Calculated properties

- hexagonal close-packed Y: PW91 calculated band gap 0.00 eV; vs experimental value: band gap 0 eV (α, a metal, no gap)
- Sc3Al2InN6 in #157: PBEsol elastic Debye temperature 525.5 K
- antifluorite Rh2P, in the Rh2As lattice: LDA calculated band gap 0.00 eV; vs experimental value: unstrained Rh2P (C1, Fm-3m): band gap 0 eV (a metal, no gap)
- ordered Mg0.5Zn0.5Al2Te4 in #216: PBEsol calculated smallest direct gap 0.817 eV